Computed values

When the cubic MgZrPtAg (1 1 0) surface (space group F-43m, #216) (d_slab = 7.0 Å) is calculated with mBEEF (remark: doubtful: it includes the strain energy of another functional's geometry), the E_surf is 1.28 J/m^2. We ran GGA-PBEsol on the (100) surface of Cd4ZnS5 (space group Imm2) (8.1 Å film) and found that its E_surf is 0.42 J/m^2. When the rhombohedral MgS2 (11-20) surface (space group R-3m, #166) (d_slab = 7.9 Å) is calculated with r2SCAN+D4 (remark: doubtful: it includes the strain energy of another functional's geometry), the E_surf is 0.75 J/m^2. When the (100) surface of Y3GeTe2 (space group Immm) (8.4 Å film) is calculated with r2SCAN meta-GGA, the E_surf is 1.08 J/m^2. When the orthorhombic NbRhNi (1 0 0) surface (space group Amm2, #38) (d_slab = 9.6 Å) is calculated with PET-OMat-S (machine-learned potential), the E_surf is 2.28 J/m^2. When the cubic CoCuAl2 (1 1 0) surface (space group Fm-3m, #225) (d_slab = 6.1 Å) is calculated with DFT-LDA (remark: doubtful: it includes the strain energy of another functional's geometry), the E_surf is 1.74 J/m^2. We ran SOGGA on the monoclinic Sn3TeSe3 (1 0 0) surface (space group P21/m, #11) (d_slab = 8.8 Å) (remark: doubtful: it includes the strain energy of another functional's geometry) and found that its E_surf is 0.20 J/m^2. We ran r2SCAN+D3(BJ) on the monoclinic Nb8V2Mo (0 0 1) surface (space group C2/m, #12) (d_slab = 10.6 Å) and found that its E_surf is 3.17 J/m^2. We ran HSE06 hybrid DFT on the (010) surface of Y2PdAuAl4 (space group Amm2) (8.7 Å film) (remark: doubtful: it includes the strain energy of another functional's geometry) and found that its E_surf is 1.53 J/m^2. We ran r2SCAN+rVV10 on the trigonal Ni2Ag2In5Bi (11-20) surface (space group P3m1, #156) (d_slab = 9.0 Å) (remark: doubtful: it includes the strain energy of another functional's geometry) and found that its E_surf is 0.73 J/m^2. We ran GGA-PBEsol on the orthorhombic Fe2Pt3 (0 1 0) surface (space group Fdd2, #43) (d_slab = 12.9 Å) (remark: doubtful: the cells may differ in a second way, such as a distortion that only some of them made, so their differences needn't come from the stated change) and found that its E_surf is 2.13 J/m^2. We ran r2SCAN+rVV10+SOC on the orthorhombic Ta3Al (0 1 0) surface (space group Cmcm, #63) (d_slab = 4.7 Å) (remark: doubtful: it includes the strain energy of another functional's geometry) and found that its E_surf is 2.72 J/m^2. We ran r2SCAN meta-GGA on the monoclinic LaYS3 (0 1 0) surface (space group P21/m, #11) (d_slab = 11.9 Å) and found that its E_surf is 0.89 J/m^2. When the orthorhombic In4PAs3 (1 0 0) surface (space group Pmn21, #31) (d_slab = 10.7 Å) is calculated with HSE06 hybrid DFT, the E_surf is 0.59 J/m^2. When the trigonal Y2ZnGa3 (11-20) surface (space group P3m1, #156) (d_slab = 4.3 Å) is calculated with r2SCAN meta-GGA, the E_surf is 1.30 J/m^2. When the hexagonal PtAu (10-10) surface (space group P63/mmc, #194) (d_slab = 7.3 Å) is calculated with GGA-PBEsol, the E_surf is 1.31 J/m^2.